{"formula": "tetragonal Ga2Te3 (gallium(III) telluride)", "sg": "I-4", "lab value": "Ga2Te3 (F-43m): cohesive energy = 3.04 eV per atom (heats of formation); Ga2Te3 (zinc blende, F-43m): density = 5.57 g/cm³", "xc": "r2SCAN+rVV10", "calculated density [g cm⁻³]": 5.59, "decomposition energy ΔEd (compound minus competing phases) [meV per atom]": 49, "cohesive energy [eV/atom]": 3.05}
{"formula": "orthorhombic CaGe2S5", "sg": "Cmce", "xc": "HSE06", "theoretical direct gap Eg^dir [eV]": 3.10}
{"formula": "GaTe3", "sg": "P-3m1", "xc": "r2SCAN+D4", "shear elastic modulus [GPa]": 17, "elastic modulus (E) [GPa]": 42}
{"formula": "trigonal potassium copper platinum sulfide (KCuPtS3)", "sg": "P-31m", "case": "elements: metals", "xc": "r2SCAN", "ΔE for the lowest-energy site swap of two unlike atoms [eV]": 2.43}
{"formula": "Ag16ZnIn15Se16S15At", "sg": "P1", "xc": "HSEsol", "calculated density [g cm⁻³]": 5.55, "decomposition energy ΔEd (compound minus competing phases) [meV per atom]": 18}
{"formula": "monoclinic calcium bismuth iodide (Ca2BiI)", "sg": "C2/c", "xc": "r2SCAN+rVV10", "ΔEf [eV/atom]": -1.37}
{"formula": "rhombohedral Mg3Ni4O24ScTi8", "sg": "R-3", "xc": "r2SCAN", "ΔEf [eV/atom]": -2.89}
{"formula": "rhombohedral ordered Ba0.25Ca1.75NBr", "sg": "R3m", "xc": "r2SCAN", "ΔEf [eV/atom]": -1.58}
{"formula": "cubic CO2 (carbon dioxide)", "sg": "Pa-3", "xc": "DD-RSH-CAM", "theoretical lowest direct band-to-band transition energy minus band gap in DD-RSH-CAM [eV]": 0.00}
{"formula": "KNiGa4Ge2", "sg": "P4/mmm", "xc": "r2SCAN", "shear elastic modulus [GPa]": 21, "elastic modulus (E) [GPa]": 56}
{"formula": "Ac2TeS2", "sg": "P63/mmc", "xc": "r2SCAN+rVV10", "shear elastic modulus [GPa]": 21, "elastic modulus (E) [GPa]": 56}
{"formula": "trigonal C7PbSnTa6Zr3", "sg": "P-3m1", "xc": "r2SCAN", "elongation of the equilibrium crystal habit": 1, "equilibrium crystal shape (ECS) flatness": 22.47, "percentage of total facet area from the dominant form in the equilibrium morphology [%]": 92, "average surface energy of the equilibrium crystal shape [J/m^2]": 0.29, "sphericity of the equilibrium crystal shape": 0.28}
{"formula": "tetragonal TiTaCo intermetallic", "sg": "I4mm", "case": "(116)-oriented surface", "xc": "PBEsol", "γ_surf [J/m^2]": 2.66}
{"formula": "wurtzite boron phosphide", "lab value": "BP (F-43m): band gap = 2.0 eV (298 K)", "xc": "HSE06", "theoretical electronic band gap [eV]": 1.69}
{"formula": "B3 beryllium telluride", "case": "H(i) defect", "xc": "r2SCAN+rVV10", "binding energy of a single interstitial H atom [eV]": -2.03, "relaxation volume Ω_rel of an interstitial hydrogen atom [Å^3]": 7.5, "change in total cell magnetisation on addition of one hydrogen atom [Bohr magnetons]": 0.00}
{"formula": "orthorhombic GaIrLi2O8Ti2", "sg": "P212121", "xc": "r2SCAN+U", "mean atomic volume [Å³ per atom]": 10.2}
{"formula": "FeIr2", "sg": "Immm", "xc": "r2SCAN", "ΔEf [eV/atom]": -0.05}
{"formula": "Cd2Pt2O7", "sg": "Fd-3m", "xc": "r2SCAN", "calculated density [g cm⁻³]": 9.34, "decomposition energy ΔEd (compound minus competing phases) [meV per atom]": 4, "cohesive energy [eV/atom]": 3.90, "Fermi-level density of states [per eV per atom]": 0.60}
{"formula": "Ni4Pt2In2N", "sg": "P4/mmm", "xc": "r2SCAN", "mean atomic volume [Å³ per atom]": 13.1}
{"formula": "rhombohedral Th2Ni11Zn6 intermetallic", "sg": "R-3m", "case": "(11-20)-oriented surface, NSP calculation", "xc": "r2SCAN", "γ_surf [J/m^2]": 1.64}
{"formula": "monoclinic Pb31Se32Te", "sg": "Cm", "xc": "HSEsol", "ΔEf [eV/atom]": -0.55}
{"formula": "tetragonal calcium zirconium tungsten oxide (CaZr2WO8)", "sg": "I-42m", "xc": "r2SCAN", "net magnetic moment μ [Bohr magnetons per atom]": 0.00}
{"formula": "MgTi4(PO4)6", "sg": "R-3", "case": "(01-12) surface", "xc": "r2SCAN", "ionization potential [eV]": 8.10}
{"formula": "CsK2Sb", "sg": "Fm-3m", "lab value": "band gap = 1.0 eV", "xc": "HSE06", "theoretical direct gap Eg^dir [eV]": 1.77, "theoretical electronic band gap Eg with SOC included [eV]": 1.60}